Computed values

a Ga vacancy near the interface of Al2O3 on GaN(0001), 3.4 Å into the GaN from interface 1, the Ga face, (0001), of GaN against Al2O3, at a site bonded to 4 N by HSE (remark: one site in one model; a metastable level; this method missed its lab check) -> transition level above valence band of GaN (0/-1) 1.56 eV, transition level below conduction band of GaN (0/-1) 1.65 eV, transition level above valence band of amorphous Al2O3 (0/-1) 1.95 eV, transition level below conduction band of amorphous Al2O3 (0/-1) 3.49 eV, transition level above valence band of GaN (-1/-2) 1.82 eV, transition level below conduction band of GaN (-1/-2) 1.39 eV
interstitial H near the interface of SiO2 on GaN(1-100), 5.7 Å into the GaN from interface 1, bonded to 1 Ga + 1 N at charge +1, bonded to 3 Ga at charge -1 by r²SCAN (remark: one site in one model; a metastable level in HSE06; the H stays a proton, with its electrons on the stack's own atoms; the same calculation in HSE06 missed its lab check) -> transition level above valence band of GaN (0/-1) 1.65 eV
N vacancy close to the Si3N4/GaN interface for the two polar orientations of GaN, interface 1 between GaN (Ga face, (0001)) and amorphous Si3N4, 3.4 Å into the Si3N4, 3 Si nearest neighbours by TASK (remark: one site in one model; the same calculation in HSE06 missed its lab check) -> transition level above valence band of GaN (+1/0) 2.40 eV, transition level above valence band of GaN (0/-1) 2.88 eV
an N vacancy near the interface of pseudomorphic Al0.25Ga0.75N on GaN(0001), 6.2 Å into the GaN from interface 2, the N face, (000-1), of GaN against Al0.25Ga0.75N, at a site bonded to 4 Ga by HSE (remark: one site in one model; this method missed its lab check) -> transition level above valence band of GaN (+3/+1) 0.47 eV, transition level below conduction band of GaN (+3/+1) 2.74 eV, transition level above valence band of Al0.25Ga0.75N (+3/+1) 0.62 eV, transition level below conduction band of Al0.25Ga0.75N (+3/+1) 3.09 eV, transition level above valence band of GaN (+1/0) 3.12 eV, transition level below conduction band of GaN (+1/0) 0.10 eV